Computed values

RuSb2(010) [Pnnm] covered by NiSi2(111) [Fm-3m] | r2SCAN+rVV10 | shortest film–substrate distance: 2.50 Å | interfacial dipole: 0.0250 eV
I-42d AgAlSe2(101) on Pn-3m Cu2O(110) | r2SCAN+rVV10 with HSE06 band edges | VBO (AgAlSe2 relative to Cu2O): -0.962 eV | CBO (AgAlSe2 relative to Cu2O): -0.601 eV
film of PtTe(0001) [R-3m] on Ga2O3(0001) [R-3c] | r2SCAN+rVV10 with HSE06 band edges (remark: this method failed a lab check: a barrier's change between two metals on one substrate) | electron barrier height: 2.10 eV | hole barrier height: 2.54 eV
I4/mmm TiAl3(001) on C2/m Sc2Si2O7(110) | r2SCAN+rVV10 | shortest film–substrate distance: 2.00 Å | interfacial dipole: 0.830 eV
BeSe(110) [F-43m] covered by ZrAl3(001) [I4/mmm] | r2SCAN+rVV10 (remark: this method failed a lab check: work of separation) | separation work: 0.762 J m⁻²
W(111) [Im-3m] covered by NbN(10-11) [P-6m2] | r2SCAN+rVV10 | separation work: 5.11 J m⁻² | shortest film–substrate distance: 2.04 Å | Φ(NbN) − Φ(W): -0.709 eV
Ba3As2O8(01-12) [R-3m] covered by NiAl(110) [Pm-3m] | r2SCAN+rVV10 | shortest film–substrate distance: 1.92 Å | interfacial dipole: 2.68 eV
1L-PtSTe/1L-WSe2 | HSE06 with r2SCAN's spin-orbit shift | computed energy gap of WSe2: 1.72 eV | computed energy gap of PtSTe: 1.23 eV
AgLaOS(001) [P4/nmm]/Li3Sb(100) [Fm-3m] junction | r2SCAN+rVV10 with HSE06 band edges | VBO (AgLaOS relative to Li3Sb): -1.46 eV | CBO (AgLaOS relative to Li3Sb): -0.0972 eV
film of AlAu on amorphous SiO2 | r²SCAN (remark: a learned potential made the glass) | WF_eff: 4.16 eV | workfunction of the detached gate metal: 4.45 eV | rigid work of separation: 0.748 J m⁻²
Au(111) [Fm-3m] covered by Ni3C(01-12) [R-3c] | r2SCAN+rVV10 | separation work: 3.22 J m⁻² | shortest film–substrate distance: 2.53 Å | Φ(Ni3C) − Φ(Au): -0.270 eV
ZnAl2O4(100) [Fd-3m] covered by FePt(001) [P4/mmm] | r2SCAN+rVV10 | shortest film–substrate distance: 1.84 Å | interfacial dipole: -2.64 eV